rev-vdW-DF2 gives CuC2NH2Br (P-1, No. 2) (ε_biax = -2.4% in the (010) plane) a calculated VBM–CBM gap of 0.80 eV.

HSE12 predicts that BaLaZn2In2 (P-3m1, No. 164) has a density of electronic states g(E) within roughly 0.4 eV on either side of the Fermi level of 0.318 states/eV per atom, a GH of 29.02 GPa, a Hill-averaged Young's modulus of 70.57 GPa, a frequency of the highest optical mode at Γ in the computed cell of 163.6 cm^-1, a VRH Poisson's ratio of 0.216 and a longitudinal sound velocity vl (polycrystalline) of 3.626 km/s.

LDA gives Y2ScNiCu2Al3 (Amm2) a volume of 17.1 Å3/atom.

r2SCAN+SOC gives LaPd4Au (Cmmm, No. 65) an enthalpy of formation of -0.66 eV atom⁻¹.